Simulation summary

initially bare Si0.5Ge0.5(100), with buckled dimers (p(2×2)), after adsorbing 4.9 HF per nm², reaction HF(g) → HF(surface, split or whole), 1.23 nm² cell by RPA@PBEsol//r2SCAN+rVV10 (remark: r2SCAN+rVV10 missed its lab check on metals; a rebuilt layer, which a real surface needn't reach; one random arrangement of the alloy) → average reaction energy from zero to this coverage -2.21 eV
Br/Al(110) with 17.8 Br atoms nm⁻² adsorbed on the originally clean surface, reaction 1/2 Br2(g) → Br(surface), 0.90 nm² surface cell by RPBE//r2SCAN+rVV10 (remark: r2SCAN+rVV10 missed its lab check; a rebuilt layer, which a real surface needn't reach) → average reaction energy from zero to this coverage -1.22 eV, average reaction energy from 13.3 per nm² to this coverage -0.35 eV
F/Cu(111) with 18.2 F atoms nm⁻² adsorbed on the originally clean surface, reaction 1/2 F2(g) → F(surface), 0.66 nm² surface cell by rev-vdW-DF2//r2SCAN+rVV10 (remark: r2SCAN+rVV10 missed its lab check; a rebuilt layer, which a real surface needn't reach) → average reaction energy from zero to this coverage -2.52 eV, average reaction energy from 13.7 per nm² to this coverage -2.28 eV
rearranged OH-bearing amorphous SiO$_2$ slab with 1.4 Cl atoms per nm² in place of OH, reaction OH(surface) + 1/2 Cl2(g) → Cl(surface) + 1/2 O2(g) + 1/2 H2(g), 1.45 nm² surface cell by r2SCAN+rVV10 (remark: not checked against measurements; one patch of a glass that a learned potential made) → average reaction energy from zero to this coverage 1.72 eV
initially bare bixbyite In2O3(111), after replacing 6.8 O per nm² by S, reaction O(surface) + 1/2 S2(g) → S(surface) + 1/2 O2(g), 1.78 nm² surface cell by r2SCAN+rVV10 (remark: not checked against measurements) → average reaction energy from zero to this coverage 0.85 eV
Si(100)-p(2×2) + 13.5 H/nm², adsorbed on the bare buckled-dimer surface, reaction H(g) → H(surface), 1.18 nm² surface cell by RPBE//r2SCAN+rVV10 (remark: r2SCAN+rVV10 missed its lab check on metals; a rebuilt layer, which a real surface needn't reach) → average reaction energy from zero to this coverage -2.69 eV
rearranged form of bare monoclinic HfO2(001), after adsorbing 5.7 HF per nm², reaction HF(g) → HF(surface, split or whole), 1.05 nm² cell by rev-vdW-DF2//r2SCAN+rVV10 (remark: not checked against measurements; a rebuilt layer, which a real surface needn't reach) → average reaction energy from zero to this coverage -1.97 eV, average reaction energy from 2.8 per nm² to this coverage -1.69 eV
slab of GaN(0001) passivated with OH on ¾ of its uppermost Ga atoms and H$_2$O on the remaining ¼, after one-for-one replacement of OH by F to a coverage of 5.7 F/nm², reaction OH(surface) + HF(g) → F(surface) + H2O(g), 1.05 nm² surface cell by r2SCAN+rVV10 (remark: not checked against measurements; the polar slab has an unscreened field; the starting surface has a lower form) → average reaction energy from zero to this coverage -0.27 eV, average reaction energy from 2.9 per nm² to this coverage -0.22 eV
initially bare rutile TiO2(110), after replacing 1.7 O per nm² by 2 F each, reaction O(surface) + F2(g) → 2 F(surface) + 1/2 O2(g), 1.15 nm² cell by rev-vdW-DF2//r2SCAN+rVV10 (remark: not checked against measurements; a rebuilt layer, which a real surface needn't reach; sensitive to the slab's thickness) → average reaction energy from zero to this coverage -4.74 eV
4H-SiC(0001), with one OH on each top Si atom, after replacing 3.1 OH per nm² by F, reaction OH(surface) + HF(g) → F(surface) + H2O(g), 0.98 nm² cell by HSE06//r2SCAN+rVV10 (remark: r2SCAN+rVV10 missed its lab check on metals; on the hexagonally stacked one of this polytype's two terraces; the starting surface has a lower form) → average reaction energy from zero to this coverage -0.27 eV, average reaction energy from 1.0 per nm² to this coverage -0.30 eV
TiN(111), with a full layer of O in the places of the next N, after adsorbing 19.4 Cl per nm², reaction Cl(g) → Cl(surface), 0.93 nm² surface cell by rev-vdW-DF2//r2SCAN+rVV10 (remark: not checked against measurements; a rebuilt layer, which a real surface needn't reach) → average reaction energy from zero to this coverage -2.48 eV
initially bare GaAs(110), after adsorbing 1.5 Cl per nm², reaction HCl(g) → Cl(surface) + 1/2 H2(g), 1.35 nm² cell by r2SCAN+rVV10 (remark: this method missed its lab check on metals) → average reaction energy from zero to this coverage -0.74 eV